Computed values

Compound  Space group  System  Method  Remark  Result
rhombohedral Mo2Ti2In2N3  R-3m, #166  -  DFT-r2SCAN  -  shear modulus 76 GPa; elastic modulus 201 GPa
triclinic Sn6RhBiGe16O48  P1, #1  -  r2SCANh  -  heat of formation -1.68 eV atom⁻¹
triclinic Mo6Zn7Ca5O30  P1, #1  -  DFT-r2SCAN  -  energy of the self-trapped electron level below the conduction band edge 1.75 eV; self-trapping energy of the electron polaron 0.80 eV; electron self-trapping energy at a metal or metalloid site 0.80 eV
orthorhombic Ti2MnO6  Pnnm, #58  -  DFT-r2SCAN  -  compression modulus 235 GPa
ThPtIn  P-62m  (11-21) surface  RPBE  -  DFT-RPBE adsorption energy E_ads of C 2.35 eV
orthorhombic platinum diarsenide  Pbca, #61  -  r2SCAN+rVV10  -  magnetic moment per atom 0.00 Bohr magnetons per atom
cubic GaNi2Mg (110) surface  Fm-3m, #225  -  DFT-r2SCAN  on (110), next to Ni  adsorption energy ΔE_ads of H2 dissociated into neighboring fragments, calculated with r2SCAN -1.23 eV
tetragonal Ga2CuAsS2  I-4m2, #119  -  HSE06 with spin-orbit coupling  -  difference between the direct and fundamental band gaps (HSE06+SOC) 0.00 eV; Eg(HSE06) − Eg(HSE06+SOC) 0.03 eV